clean Ru(0001) surface, reaction Ru(EtCp)2 → C14H17Ru* + H* (by C-H scission; Ru(EtCp)2 = bis(ethylcyclopentadienyl)ruthenium) at a full inhibitor layer of methanesulfonic acid (bound by MeSO3H → CH3SO3* + ½ H2; 5.7 per nm²), 1.57 nm² cell by optB88-vdW//r2SCAN+rVV10 (remark: not checked against measurements; includes a rearrangement of the surface; the inhibitors move aside, over an unknown barrier) -> reaction energy (from the separated reactants to the adsorbed products) 0.52 eV
clean Mo(110) surface, reaction OctPO3H2 → C8H18O3P* + H* (by C-H scission; OctPO3H2 = octylphosphonic acid), 1.54 nm² cell by optB88-vdW//r2SCAN+rVV10 (remark: not checked against measurements) -> reaction energy (from the separated reactants to the adsorbed products) -2.57 eV